formula	space group	theory	result
CsAgFe2I8	P-3	r2SCAN+U+rVV10	DOS effective mass md* of the conduction band 12 m_e; effective conduction band density of states (300 K) 1e+21 per cm³; energy distance to the next-lowest conduction band with the same spin orientation 0.00 eV; effective mass of holes 3.0 m_e; density of states effective mass of holes 4.1 m_e; valence-band effective DOS at 300 K 2.1e+20 per cm³
Sc3TeSe	P21/m	r2SCAN	second-order elastic constant C44 48.2 GPa; second-order elastic constant C55 28.5 GPa; second-order elastic constant C66 58.9 GPa; second-order elastic constant C15 6.5 GPa; second-order elastic constant C25 8.5 GPa; second-order elastic constant C35 -9.2 GPa
NiRhPd2	Cm	r2SCAN	second-order elastic constant C44 104 GPa; second-order elastic constant C55 77.5 GPa; second-order elastic constant C66 73.1 GPa; second-order elastic constant C15 27.6 GPa; second-order elastic constant C25 15.3 GPa; second-order elastic constant C35 -24.8 GPa
TlGaNpBr6	P4_2nm	r2SCAN+U	Tl 6s PDOS per atom integrated over occupied states 2.0; DOS-weighted average of E − E_VBM over occupied Tl 6s states -3.79 eV; Tl 6p PDOS per atom integrated over occupied states 0.7; Ga 4s PDOS per atom integrated over occupied states 1.9; DOS-weighted average of E − E_VBM over occupied Ga 4s states -3.02 eV; Ga 4p PDOS per atom integrated over occupied states 0.9